Crystal  Case  Method  Remark  E_f + Em (lowest formation energy, long-range migration barrier), q = +1 [eV]
interstitial H in amorphous In-Sn-Zn oxide (In:Sn:Zn = 4:1:1)  150-atom sample no. 4, Fermi level at the conduction band minimum, against ½H2  DD-PBE0  a learned potential made the glass; the activation energy is too high, to judge by measurements on In-Ga-Zn oxides  0.10
interstitial H in a non-crystalline In-Ga-Sn mixed oxide (In:Ga:Sn = 4:1:1 by moles of metal)  structure 1, 155 atoms per cell, EF = EC, μ = ½E(H2)  HSE06 (relaxed in HSE06)  a learned potential made the glass; the activation energy is too high, to judge by measurements on In-Ga-Zn oxides  -0.08
interstitial H in a non-crystalline In-Hf-Zn mixed oxide (In:Hf:Zn = 3:1:2 by moles of metal)  structure 3, 145 atoms per cell, EF = EC, μ = ½E(H2)  HSE06  a learned potential made the glass; the activation energy is too high, to judge by measurements on In-Ga-Zn oxides  0.34
H interstitial in amorphous Ga-Zn-O (Ga:Zn = 5:1)  structure 6, 174 atoms per cell, EF = EC, μ = ½E(H2)  HSE06  a learned potential made the glass; the activation energy is too high, to judge by measurements  1.00
interstitial H in amorphous In-Ga-Zn oxide (In:Ga:Zn = 1:2:1)  171-atom sample no. 6, Fermi level at the conduction band minimum, against ½H2  HISS  a learned potential made the glass; the activation energy is too high, to judge by measurements  0.64
H interstitial in amorphous In-Si-O (In:Si = 5:1)  structure 5, 155 atoms per cell, EF = EC, μ = ½E(H2)  HSE06  a learned potential made the glass; the activation energy is too high, to judge by measurements on In-Ga-Zn oxides  0.06
H interstitial in amorphous In-Si-O (In:Si = 14:1)  structure 6, 152 atoms per cell, EF = EC, μ = ½E(H2)  r²SCAN  a learned potential made the glass; the activation energy is too high, to judge by measurements on In-Ga-Zn oxides  -0.39
interstitial H in a non-crystalline In-Ga-Zn mixed oxide (In:Ga:Zn = 3:1:1 by moles of metal)  sample average, EF set to the CBM, μ = ½E(H2)  DD-PBE0  a learned potential made the glass; the activation energy is too high, to judge by measurements  0.32
interstitial H in a non-crystalline In-Ga-Zn mixed oxide (In:Ga:Zn = 1:1:2 by moles of metal)  structure 6, 162 atoms per cell, EF = EC, μ = ½E(H2)  HSE06 (relaxed in HSE06)  a learned potential made the glass; the activation energy is too high, to judge by measurements  0.20
interstitial H in amorphous In-Ga-Zn oxide (In:Ga:Zn = 10:1:1)  177-atom sample no. 6, Fermi level at the conduction band minimum, against ½H2  r²SCAN  a learned potential made the glass; the activation energy is too high, to judge by measurements  -0.45
H_i in a-InGaZnO4 (quench rate 270 K/ps)  structure 5, 168 atoms per cell, EF = EC, μ = ½E(H2)  DD-PBE0  a learned potential made the glass; the activation energy is too high, to judge by measurements  0.39
interstitial H in amorphous In-Mg oxide (In:Mg = 5:1)  145-atom sample no. 4, Fermi level at the conduction band minimum, against ½H2  HISS  a learned potential made the glass; the activation energy is too high, to judge by measurements on In-Ga-Zn oxides  0.27
interstitial H in amorphous In-Sn oxide (In:Sn = 9:1)  153-atom sample no. 2, Fermi level at the conduction band minimum, against ½H2  HSE06 (relaxed in HSE06)  a learned potential made the glass; the activation energy is too high, to judge by measurements on In-Ga-Zn oxides  -0.50
H interstitial in amorphous Ga-Zn-O (Ga:Zn = 1:2)  structure 6, 156 atoms per cell, EF = EC, μ = ½E(H2)  HSE06  a learned potential made the glass; the activation energy is too high, to judge by measurements  0.64
interstitial H in a non-crystalline In-Ga-Zn mixed oxide (In:Ga:Zn = 2:1:1 by moles of metal)  structure 1, 171 atoms per cell, EF = EC, μ = ½E(H2)  HSE06  a learned potential made the glass; the activation energy is too high, to judge by measurements  0.13